Calculated properties

Formula, Symmetry, Case, Theory, Remark, Result
α-quartz SiO2, P3221, "F on O's site next to S on O's site, net spin 1 μB at charge 0 and 0 μB at charge -1, in a metastable form at charge 0", DD-r2SCAN, "it has rearranged away from the named sites; one charge is never the lowest (negative U); one vibration describes it poorly; such barriers missed their lab check, and real ones can be far lower", "classical barrier to electron trapping by the defect in charge state 0, from configuration-coordinate curves 0.27 eV; Marcus barrier for electron capture in charge state 0 0.21 eV"
GaN (gallium nitride), -, "vacancy-magnesium pair (V_Ga–Mg_Ga), total magnetic moment 3 μB for q = -1 and 2 μB for q = -2", HSE, "the spin is unsure; the pair isn't bound at some charges; from an extrapolated curve; such barriers missed their lab check, and real ones can be far lower", "classical barrier to electron trapping by the defect in charge state -1, from configuration-coordinate curves 0.56 eV"